Calculated properties

monoclinic Bi<sub>2</sub>ScAlO<sub>6</sub> [P2<sub>1</sub>/c] was studied in DFT-r2SCAN, where its bulk modulus equals 181 GPa. Within r²SCAN+rVV10, rhombohedral K<sub>3</sub>PbPu<sub>3</sub>S<sub>8</sub> [R-3m] is found to have an electrons per atom (filled shells, Pu 5f) of 5.1, a band centre from the Fermi level (filled shells, Pu 5f) of -1.61 eV, an electrons per atom (filled shells, S 3p) of 4.6 and a band centre from the Fermi level (filled shells, S 3p) of -2.55 eV. tetragonal Ti<sub>3</sub>ZnIn<sub>2</sub> [P4/mmm] was studied in DFT-r2SCAN, where its permittivity at 633 nm (ε1) equals 2.2 and its permittivity at 633 nm (ε2) equals 17. Within DFT-r2SCAN, monoclinic KHo(SO<sub>4</sub>)<sub>2</sub>·H<sub>2</sub>O [P2<sub>1</sub>/c] is found to have an electrons per atom (filled shells, K 3p) of 6.0, a band centre from the valence band top (filled shells, K 3p) of -10.83 eV, an electrons per atom (filled shells, Ho 5d) of 1.2, a band centre from the valence band top (filled shells, Ho 5d) of -4.12 eV, an electrons per atom (filled shells, H 1s) of 0.3 and a band centre from the valence band top (filled shells, H 1s) of -6.85 eV. cubic RhAl<sub>7</sub> [Fm-3m] was studied in DFT-r2SCAN, where its colour CIELAB (L*) equals 87, its colour CIELAB (a*) equals 1, its colour CIELAB (b*) equals -2 and its colour CIELAB (C*) equals 2. tetragonal SrRhPdSnSb [P4/nmm] was studied in DFT-r2SCAN, where its states at the Fermi level per eV per atom of its element (Sr 4d) equals 0.56, its states at the Fermi level per eV per atom of its element (Rh 4d) equals 0.67, its states at the Fermi level per eV per atom of its element (Pd 4d) equals 0.44, its states at the Fermi level per eV per atom of its element (Sn 5s) equals 0.043, its states at the Fermi level per eV per atom of its element (Sn 5p) equals 0.54 and its states at the Fermi level per eV per atom of its element (Sb 5s) equals 0.053. orthorhombic La<sub>2</sub>Ir<sub>3</sub>Sn<sub>5</sub> [Cmc2<sub>1</sub>] was studied in DFT-r2SCAN, where its electrons per atom (filled shells, Sn 5s) equals 1.4, its band centre from the Fermi level (filled shells, Sn 5s) equals -7.57 eV, its electrons per atom (filled shells, Sn 5p) equals 2.5 and its band centre from the Fermi level (filled shells, Sn 5p) equals -3.19 eV. Within r²SCAN shifted to the HSE06 gap, triclinic SrWON<sub>2</sub> [P1] is found to have a refractive index at long wavelengths of 2.87, an electronic permittivity of 8.24, a refractive index at 589 nm of 3.13, a birefringence at long wavelengths of 0.259, a birefringence at 589 nm of 0.402 and an onset of direct absorption at 1 per μm of 1.63 eV.